Simulation summary

Task: estimate the WC result for CsKAuBi (Ama2) (remark: doubtful: it includes the strain energy of another functional's geometry).
Answer: mixing enthalpy with respect to Cmcm Cs2AuBi and Cmcm K2AuBi 12.53 meV/atom